{"formula": "monoclinic Pb₃Sn₂ZnTe₆", "sg": "C2/m, No. 12", "xc": "AM05", "theoretical lowest direct bandgap [eV]": 0.414}